Calculated properties

| Formula | System | Method | Remark | Mean distance moved by the anions relative to the cations [Å] | Mean effective charge of an anion over its switching displacement [e] |
|---|---|---|---|---|---|
| Hf0.5Zr0.5O2 (polar orthorhombic Pca2₁) doped with Ga on 6.25% of the cation sublattice and charge-balanced by vacancies on 1.56% of O sites | ε = -3% (biaxial), (001) film, Hf15Zr15Ga2O63 SQS supercell, uniform P reversal, spacer and polar layers trading places | r²SCAN+rVV10 | - | 0.537 | -2.07 |
| wurtzite AlN with In on 16.7% of the cation sites | (0001) film at +3% biaxial strain, one quasi-random Al40In8N48 cell, uniform polarization reversal through the layered hexagonal structure | r²SCAN+rVV10 | - | 1.107 | -3.05 |
| wurtzite-type AlN with erbium substituted on 33.3% of the cation sites | zero external stress, single Al32Er16N48 SQS cell, concerted ferroelectric switching via layered hexagonal geometry | r²SCAN+rVV10 | - | 1.109 | -3.00 |
| Pca2_1 ZrO2:(La,Y) with 3.12% La and 3.12% Y on the cation sublattice and 1.56% charge-compensating V_O on the O sublattice | stress-free cell, one SQS of composition Zr30LaYO63, uniform +P to -P reversal, polar ↔ spacer layers | r²SCAN+rVV10 | - | 0.525 | -1.97 |
| wurtzite GaN with In on 33.3% of the cation sites | (0001) film at +3% biaxial strain, one quasi-random Ga32In16N48 cell, uniform polarization reversal through the layered hexagonal structure | r²SCAN+rVV10 | - | 1.193 | -3.08 |
| polar orthorhombic HfO2 with Ti substituting for 3.12% of the cations | stress-free cell, one SQS of composition Hf31TiO64, uniform +P to -P reversal, polar ↔ spacer layers | r²SCAN+rVV10 | - | 0.571 | -1.95 |
| HfO2 (polar orthorhombic Pca2₁) doped with Mg on 3.12% of the cation sublattice and charge-balanced by vacancies on 1.56% of O sites | Hf31MgO63 SQS (one configuration), (111) film strained biaxially by +3%, collective polarization reversal, anions crossing the cation planes, Pbcm-mediated | r²SCAN+rVV10 | - | 0.795 | -2.02 |
| polar orthorhombic Hf0.5Zr0.5O2 with Si substituting for 6.25% of the cations | ε = -2% (biaxial), (111) film, Hf15Zr15Si2O64 SQS supercell, uniform P reversal, spacer and polar layers trading places | r²SCAN+rVV10 | - | 0.435 | -1.93 |
| polar orthorhombic (Pca21) HfO2 with Ce on 6.25% of the cation sites | (111) film at -1% biaxial strain, one quasi-random Hf30Ce2O64 cell, uniform polarization reversal with the polar and spacer layers swapping roles | r²SCAN+rVV10 | - | 0.568 | -1.94 |
| polar orthorhombic HfO2 with Si substituting for 6.25% of the cations | ε = -2% (biaxial), (111) film, Hf30Si2O64 SQS supercell, uniform P reversal, spacer and polar layers trading places | r²SCAN+rVV10 | - | 0.463 | -1.92 |
| Hf0.5Zr0.5O2 (polar orthorhombic Pca2₁) doped with Y on 6.25% of the cation sublattice and charge-balanced by vacancies on 1.56% of O sites | ε = -3% (biaxial), (111) film, Hf15Zr15Y2O63 SQS supercell, uniform P reversal, spacer and polar layers trading places | r²SCAN+rVV10 | - | 0.563 | -1.97 |
| Pca2_1 Hf0.5Zr0.5O2:(Al,Y) with 3.12% Al and 3.12% Y on the cation sublattice and 1.56% charge-compensating V_O on the O sublattice | stress-free cell, one SQS of composition Hf15Zr15AlYO63, uniform +P to -P reversal, polar ↔ spacer layers | r²SCAN+rVV10 | - | 0.511 | -1.95 |
| Zn-Mo co-doped wurtzite GaN with 6.25% Zn and 2.08% Mo on the cation sites | zero external stress, single Ga44Zn3MoN48 SQS cell, concerted ferroelectric switching via layered hexagonal geometry | r²SCAN+rVV10 | - | 1.273 | -2.98 |
| Hf0.5Zr0.5O2:(Sc,Ta) in the polar Pca2₁ phase, on 6.25% and 6.25% of cation sites respectively | stress-free, single Hf14Zr14Sc2Ta2O64 special quasirandom structure, collective polarization reversal through the nonpolar tetragonal intermediate | r²SCAN+rVV10 | - | 0.571 | -1.96 |
| wurtzite GaN with Er on 41.7% of the cation sites | stress-free, one quasi-random Ga28Er20N48 cell, uniform polarization reversal through the layered hexagonal structure | r²SCAN+rVV10 | - | 1.146 | -3.04 |
| ZrO2:(Lu,Ta) in the polar Pca2₁ phase, on 3.12% and 3.12% of cation sites respectively | stress-free cell, one SQS of composition Zr30LuTaO64, uniform +P to -P reversal, polar ↔ spacer layers | r²SCAN+rVV10 | - | 0.575 | -1.97 |
| wurtzite-type AlN with indium substituted on 8.33% of the cation sites | (0001) layer under equibiaxial strain of -3%, one Al44In4N48 special quasi-random cell, domain-wall-free polarity inversion through the h-BN-like layered structure | r²SCAN+rVV10 | - | 1.302 | -2.90 |
| HfO2 (polar orthorhombic Pca2₁) doped with Al on 6.25% of the cation sublattice and charge-balanced by vacancies on 1.56% of O sites | ε = +2% (biaxial), (111) film, Hf30Al2O63 SQS supercell, uniform P reversal, spacer and polar layers trading places | r²SCAN+rVV10 | - | 0.408 | -1.92 |
| polar orthorhombic (Pca21) Hf0.5Zr0.5O2 with Ti on 6.25% of the cation sites | (001) film at -1% biaxial strain, one quasi-random Hf15Zr15Ti2O64 cell, uniform polarization reversal through the tetragonal structure | r²SCAN+rVV10 | - | 0.589 | -2.00 |
| ZrO2 (polar orthorhombic Pca2₁) doped with Mn on 3.12% of the cation sublattice and charge-balanced by vacancies on 1.56% of O sites | 0 GPa, one Zr31MnO63 quasirandom supercell, spatially uniform +P to −P switching, cross-plane oxygen motion through Pbcm | r²SCAN+rVV10 | - | 0.700 | -2.00 |
| Hf0.5Zr0.5O2 (polar orthorhombic Pca2₁) doped with Ga on 18.8% of the cation sublattice and charge-balanced by vacancies on 4.69% of O sites | 0 GPa, one Hf13Zr13Ga6O61 quasirandom supercell, spatially uniform +P to −P switching, cross-plane oxygen motion through Pbcm | r²SCAN+rVV10 | - | 0.911 | -2.01 |
| wurtzite-type GaN with indium substituted on 41.7% of the cation sites | zero external stress, single Ga28In20N48 SQS cell, concerted ferroelectric switching via layered hexagonal geometry | r²SCAN+rVV10 | - | 1.321 | -2.97 |
| polar orthorhombic (Pca21) HfO2 with Be on 9.38% of the cation sites and compensating vacancies on 4.69% of the O sites | stress-free, one quasi-random Hf29Be3O61 cell, uniform polarization reversal with oxygen crossing the cation planes, through Pbcm | r²SCAN+rVV10 | the polar phase is strongly distorted; a more distorted form of the stress-free polar phase is lower; includes an atom's hop to another site | 0.797 | -2.01 |
| HfO2:Al (Pca2₁, Al on 12.5% of cation sites, 3.12% of O sites vacant for charge balance), dopants filling adjacent (010) cation planes in turn | mechanically free, Hf28Al4O62 cell, homogeneous polarization reversal along the pathway through the tetragonal polymorph | r²SCAN+rVV10 | the tetragonal structure is distorted | 0.454 | -1.95 |